HSE06 ΔSCF on r²SCAN+rVV10 geometries gives an O atom (in C4H12NO3Si; bonded to C and O) of the adsorbed product of the step O-SiMe2(NMe2)* + O3 → O-SiMe2(NMeCH2-OOOH)* (earlier: SiMe2(NMe2)2 binds at O-H and loses NMe2 as HNMe2) on silanol-terminated SiO2 (α-cristobalite, (101) face) with 4.9 single ≡Si–OH sites per nm² (coverage 0.61 per nm²) (remark: its lab check passed, but had no case like this; the product may have lower forms; less sure, as electrons probably drifted into a level that the hole pulls down) a core-level O 1s binding energy (from the vacuum level of the adsorbate-free surface, calibrated to one measured line) of 539.60 eV and a core-level O 1s binding-energy shift (relative to the substrate's own line) of 1.64 eV.